According to TASK, Ge2InO7Sc (C2/m, monoclinic) (C2 site ordering, fraction of unlike pairs = 67%) has a calculated VBM–CBM gap of 4.73 eV.

According to rMS-RPBEl, CoZnZr2 (P4/mmm, tetragonal) (remark: not the ground state; doubtful) has a ΔHf of -0.26 eV/atom.

At the MACE-MPA-0 (machine-learned potential) level, Ba4Ga3Ge (Pmm2) shows a volume of 35.3 Å³ per atom.

At the r2SCAN+D3(BJ) level, C4S6 (P21/c) (remark: doubtful) shows a directional harmonic mean hole mass ⟨1/mh*⟩⁻¹ of 2.329 mₑ.

According to CHGNet 0.3.0 (machine-learned potential), NbPd2 (Immm, orthorhombic) (uniaxially strained by +2% along [100]) has a strain energy of 1.244 meV per atom and a uniaxial stress (tension positive) of 0.848 GPa.

According to DFT (PBEsol), Co2SnZr2 (P4/mbm, tetragonal) has a ΔHf of -0.49 eV/atom.

According to PET-OMAD-S (machine-learned potential), Ag5Al4 (Immm, orthorhombic) has a ΔHf of -0.08 eV/atom.

According to DFT (PBEsol), BiSb3S6 (C2/c) has a volume of 22.9 Å³ per atom.